r²SCAN predicts that hexagonal NbPtIn (P-62m) has a magnetization M of 0.00 Bohr magnetons per atom. an optimally tuned hybrid (PBE-based) gives orthorhombic TlAgSe (Pnma) an optimally tuned short-range exact-exchange fraction of 21.6 % and a second central moment of the Wannier function used in the tuning procedure of 6.20 Å².